formula	space group	system	method	remark	result
AlCo	Pm3̄m	sulfur interstitial (Sᵢ), most favorable position, S surrounded by 4 Co and 2 Al atoms, supplied by H₂S decomposition with H₂ evolution	PBEsol on rescaled r2SCAN geometries	not checked against measurements; run without spin, though r2SCAN would give the crystal moments; the small cell strains the interstitial, raising its energy	E_sol (no ZPE) 5.29 eV; solution energy including r2SCAN zero-point energy 5.23 eV
AlNi₃	Pm3̄m	O at a vacancy trap on the Ni sublattice, O coordinated by 4 Ni, vacancy formation energy included, O referenced to gas-phase O₂ and removed Ni to elemental Ni	r2SCAN meta-GGA	not checked against measurements; run without spin, though r2SCAN would give the crystal moments	E_sol (no ZPE) 0.04 eV; E_sol (with ZPE) 0.06 eV
an extra Ru atom in amorphous Si3N4	-	charge +3, Fermi level at mid-gap, mean over cells' lowest sites	r2SCAN meta-GGA	not checked against measurements; a learned potential made the glass; the guest binds to a flaw of the glass in some cells	solution energy relative to bulk Ru 5.95 eV; solution energy referenced to the isolated Ru atom -0.33 eV
AlRu	Pm3̄m	argon interstitial (Arᵢ), preferred site, Ar with 4 Al and 4 Ru as neighbors, referenced to gas-phase Ar	RPBE on rescaled r2SCAN geometries	not checked against measurements; the small cell strains the interstitial, raising its energy	E_sol (no ZPE) 11.61 eV; solution energy including r2SCAN zero-point energy 11.67 eV
a-SiO₂	-	one HCl molecule, lowest-energy interstitial site of one cell, centre 3.35 Å from the nearest pristine host atom, shortest contact with the host H···O 2.17 Å	r2SCAN+rVV10	not checked against measurements; a learned potential made the glass	solution energy E_sol (gas-phase reference, negative = bound) -0.42 eV; vibrational zero-point contribution to the solution energy E_sol 0.04 eV
an extra Cs atom in amorphous Al2O3	-	charge +1, Fermi level at mid-gap, mean over cells' lowest sites	r2SCAN meta-GGA	not checked against measurements; a learned potential made the glass; the glass settled further in some cells	solution energy relative to bulk Cs -0.28 eV; solution energy referenced to the isolated Cs atom -0.96 eV
silver interstitial in amorphous TiSi	-	atom relaxed after insertion at the largest voids, unweighted mean over sites	PBEsol on r2SCAN geometries	not checked against measurements; a learned potential made the glass	solution energy relative to bulk Ag 1.08 eV
isolated Mg atom dissolved in a-SiOₓ of composition x = 1.5	-	q = +1, EF = Eg/2 above the VBM, average of the lowest-energy sites of all cells	r2SCAN meta-GGA	not checked against measurements; the glass is a bond-switching model; the glass settled further in some cells	solution energy relative to bulk Mg 1.21 eV; solution energy referenced to the isolated Mg atom -0.50 eV
methyl-terminated OSG (SiCOH) with Me/Si ≈ 0.67 (Si₂₇C₁₈O₄₅H₅₄ cell)	-	one Cl2 molecule, lowest-energy interstitial site of one cell, centre 2.29 Å from the nearest pristine host atom, shortest contact with the host Cl···O 2.71 Å	r2SCAN on r2SCAN+rVV10 geometries	not checked against measurements; the glass is a bond-switching model; for the intact gas, which may also react with the glass	solution energy E_sol (gas-phase reference, negative = bound) -0.14 eV
Pt	Fm3̄m	N at a vacancy trap site, N adjacent to 4 Pt, relative to the vacancy-free host and N₂ gas	RPBE on rescaled r2SCAN geometries	not checked against measurements; run without spin, though r2SCAN would give the crystal moments; a site further from the vacancy may bind it more	E_sol (no ZPE) 2.75 eV; solution energy including r2SCAN zero-point energy 2.79 eV
Mo	Im3̄m	F at a vacancy trap site, F adjacent to 5 Mo, relative to the vacancy-free host and F₂ gas	PBEsol on rescaled r2SCAN geometries	not checked against measurements	E_sol (no ZPE) 1.20 eV; solution energy including r2SCAN zero-point energy 1.21 eV
low-density a-SiO₂ with one extra Na atom	-	q = +1, EF = Eg/2 above the VBM, average of the lowest-energy sites of all cells	r2SCAN meta-GGA	not checked against measurements; the glass is a bond-switching model	solution energy relative to bulk Na -1.67 eV; solution energy referenced to the isolated Na atom -2.75 eV